First-principles data

Formula & Symmetry & Method & E − E(P$\bar{6}$2m order, 0% unlike pairs) [meV/atom] \\
\hline
MnGa$_2$Al$_6$ & P$\bar{6}$, No. 174 & PET-OMat-S (machine-learned potential) & 69.13 \\